First-principles data

rev-vdW-DF2 run on C/PtSi(011) (Si-terminated surface), axes b < a < c, 1.3 C atoms/nm², most stable site finished: lowest of three vibrational eigenfrequencies with only the C atom free to move = 250 1/cm, middle of three vibrational eigenfrequencies with only the C atom free to move = 406 1/cm, C vibrational frequency (highest of three modes, frozen lattice) = 806 1/cm
DFT (r2SCAN) run on added carbon atom in amorphous TaN, in one cell, at the highest saddle of the easiest endless path, with nearby atoms N 1.37, Ta 2.04, Ta 2.26, Ta 2.27 Å away (remark: a learned potential made the glass; no mode is imaginary here, as the unstable one also moves the host) finished: vibration frequency of the softest of the three carbon modes in a static host = 186 1/cm, rigid-host ν_vib(C) for the middle of the three modes = 631 1/cm, C vibrational frequency (frozen host, highest of three modes) = 954 1/cm
rev-vdW-DF2 run on C adsorbed on Rh(111), C areal density 1.8 nm⁻², minimum-energy site finished: lowest of three vibrational eigenfrequencies with only the C atom free to move = 509 1/cm, middle of three vibrational eigenfrequencies with only the C atom free to move = 512 1/cm, C vibrational frequency (highest of three modes, frozen lattice) = 560 1/cm